[PBEsol] strontium gallate [No. 4]: G_VRH = 36.75 GPa, Young's modulus (Voigt–Reuss–Hill average) = 93.47 GPa, VRH Poisson's ratio = 0.272, isotropic aggregate VP = 4.935 km/s, polycrystalline shear wave velocity = 2.763 km/s
[MACE-MPA-0 (machine-learned potential)] Zr3C [No. 167]: G_VRH = 42.56 GPa, Young's modulus (Voigt–Reuss–Hill average) = 114.4 GPa, elastic stiffness constant C11 = 175.2 GPa, elastic stiffness constant C12 = 92.02 GPa, elastic stiffness constant C13 = 91.39 GPa, elastic stiffness constant C33 = 202.7 GPa
[MACE-MPA-0 (machine-learned potential)] Zn5CdS4Te2 [Cm]: G_VRH = 22.93 GPa, Young's modulus (Voigt–Reuss–Hill average) = 60.16 GPa, maximum phonon frequency at Γ (simulation cell) = 280.3 cm^-1, E_mix (ref. Zn3S2Te and Cd3S2Te, both Imm2) = 10.94 meV atom⁻¹, VRH Poisson's ratio = 0.312, isotropic aggregate VP = 4.194 km/s
[PET-OMAD-S (machine-learned potential)] W2CuCS2 [No. 156] (remark: doubtful: the cell is unstable against strain in DFT): G_VRH = 32.32 GPa, Young's modulus (Voigt–Reuss–Hill average) = 91.16 GPa, elastic stiffness constant C11 = 196.2 GPa, elastic stiffness constant C12 = 172.3 GPa, elastic stiffness constant C13 = 126.8 GPa, elastic stiffness constant C33 = 287.9 GPa